Calculated properties

Formula & Space group & Method & E_form [eV/atom] \\
\hline
ScNb7 & Im-3m, No. 229 & r²SCAN & 0.1 \\
Ra2CuSbF2 & P63/mmc, No. 194 & GGA-PBEsol & -2.1 \\
RbNaAl2Te4 & I422, No. 97 & r²SCAN+rVV10 & -0.9 \\
Ca3TlN & P63/mmc, No. 194 & r²SCAN+rVV10 & -0.8 \\
HfCrAl6 & Cmmm, No. 65 & GGA-PBE & -0.2 \\
B2 TaRu & Pm-3m & r²SCAN & -0.3 \\
Zn4In2O7 & P63/mmc, No. 194 & r²SCAN & -1.6 \\
PtGe4S4 & I-4, No. 82 & r²SCAN & -0.2 \\